r2SCAN+U+rVV10 predicts that Cl24Ni3Ti5 (No. 162) has a ρ_calc of 2.76 g/cc and a decomposition energy ΔEd (compound minus competing phases) of 49 meV/atom. DFT (r2SCAN) gives C2Er2Lu (No. 12) a ρ_calc of 9.27 g/cc, a decomposition energy ΔEd (compound minus competing phases) of 13 meV/atom and a density of states at the Fermi level of 0.05 per eV per atom. r2SCAN+rVV10 gives CsFeSe2 (No. 15) a ρ_calc of 4.66 g/cc, a decomposition energy ΔEd (compound minus competing phases) of 58 meV/atom and an atomisation energy per atom of 3.69 eV per atom. DFT (r2SCAN) predicts that Li3O (No. 164) has a ρ_calc of 1.51 g/cc, a decomposition energy ΔEd (compound minus competing phases) of 107 meV/atom, an atomisation energy per atom of 3.27 eV per atom and a density of states at the Fermi level of 0.05 per eV per atom. DFT (r2SCAN) gives GeK3Ni3O17Ta3 (No. 156) a ρ_calc of 6.63 g/cc, a decomposition energy ΔEd (compound minus competing phases) of 69 meV/atom and an atomisation energy per atom of 5.50 eV per atom. DFT (r2SCAN) predicts that MoRu3 (P63/mmc) has a ρ_calc of 11.86 g/cc, a decomposition energy ΔEd (compound minus competing phases) of -20 meV/atom, an atomisation energy per atom of 6.18 eV per atom and a density of states at the Fermi level of 0.98 per eV per atom. DFT (r2SCAN) gives MgTi3O6 (R-3) a ρ_calc of 4.23 g/cc, a decomposition energy ΔEd (compound minus competing phases) of 12 meV/atom and an atomisation energy per atom of 6.47 eV per atom. DFT (r2SCAN) gives YCo (I41/amd) a ρ_calc of 5.85 g/cc, a decomposition energy ΔEd (compound minus competing phases) of 39 meV/atom, an atomisation energy per atom of 4.50 eV per atom and a density of states at the Fermi level of 0.41 per eV per atom. DFT (r2SCAN) gives AuCu2Ni2Pd3 (No. 99) a ρ_calc of 11.75 g/cc, a decomposition energy ΔEd (compound minus competing phases) of 46 meV/atom, an atomisation energy per atom of 4.15 eV per atom and a density of states at the Fermi level of 0.50 per eV per atom. r2SCAN+rVV10 gives alpha-Sb2Te3 (spin-unpolarized) a ρ_calc of 6.33 g/cc and an atomisation energy per atom of 2.75 eV per atom. Experimentally, Sb2Te3 (R-3m) has a density of 6.5 g/cm³ (300 K) and a cohesive energy of 2.53 eV per atom (heats of formation). DFT (r2SCAN) gives InN5TiZr2 (No. 62) a ρ_calc of 5.50 g/cc, a decomposition energy ΔEd (compound minus competing phases) of 33 meV/atom and an atomisation energy per atom of 6.08 eV per atom. DFT (r2SCAN) predicts that CSn5 (No. 7) has a ρ_calc of 5.39 g/cc, a decomposition energy ΔEd (compound minus competing phases) of 75 meV/atom, an atomisation energy per atom of 3.91 eV per atom and a density of states at the Fermi level of 0.05 per eV per atom. r2SCAN+rVV10 predicts that Mo4Se14Zr3 (No. 149) has a ρ_calc of 5.85 g/cc, a decomposition energy ΔEd (compound minus competing phases) of 15 meV/atom and an atomisation energy per atom of 4.89 eV per atom. r2SCAN+rVV10 predicts that Ta3Bi5 (P-3m1) has a ρ_calc of 11.45 g/cc, a decomposition energy ΔEd (compound minus competing phases) of 40 meV/atom, an atomisation energy per atom of 4.68 eV per atom and a density of states at the Fermi level of 0.55 per eV per atom. DFT (r2SCAN) predicts that Be2SiON2 (Cmc21) has a ρ_calc of 3.11 g/cc, a decomposition energy ΔEd (compound minus competing phases) of 34 meV/atom and an atomisation energy per atom of 6.01 eV per atom. DFT (r2SCAN) predicts that SrIn3 (P63/mmc) (no spin) has a ρ_calc of 6.20 g/cc, an atomisation energy per atom of 2.68 eV per atom and a density of states at the Fermi level of 0.572 per eV per atom.